DFT results

HSE06 gives the N_{O}–Si_{Hf} center in HfZrO4 in Pc, monoclinic (an ordered alloy, in its lowest form at each charge) (remark: not checked against measurements) a change in formation energy at a hydrostatic volume change of -1.5% (charge -1, Fermi level at the valence band top) of 162 meV, a change in formation energy at a hydrostatic volume change of +1.5% (charge -1, Fermi level at the valence band top) of -158 meV, a change in formation energy at -2% biaxial strain in the (001) plane (charge -1, Fermi level at the valence band top) of 229 meV, a change in formation energy at +2% biaxial strain in the (001) plane (charge -1, Fermi level at the valence band top) of -292 meV, a change in formation energy at -1% strain under uniaxial stress along [100] (charge -1, Fermi level at the valence band top) of 28 meV and a change in formation energy at +1% strain under uniaxial stress along [100] (charge -1, Fermi level at the valence band top) of -40 meV.